DFT results

With r2SCAN, we obtain for trigonal K3DyOs2O9 (#164) a net moment without 4f moments of 0.00 μB per formula unit.